When an O vacancy near the interface of amorphous Al2O3 on ZnO(11-20) (3.5 Å into the amorphous Al2O3 from interface 2, at a site bonded to 3 Al) is calculated with HISS (remark: one site in one model; one charge is only metastable; not converged with the cell's size; the same calculation in HSE06 missed its lab check), the Fermi level position above the ZnO VBM where the stable charge state changes between +1 and 0 is 3.98 eV.